DFT results

the reaction SiH2Cl2* → SiH2Cl* + Cl* on Co/Si-terminated CoSi(100) precovered with 8.5 Cl per nm² (1.17 nm² cell) was studied in RPBE//rev-vdW-DF2 (remark: not checked against measurements; the surface itself rearranges; it may split as it lands; the layer rearranges into a higher form than its reference, and a lower one may exist), where its reaction energy for separately adsorbed reactants and products equals 3.05 eV.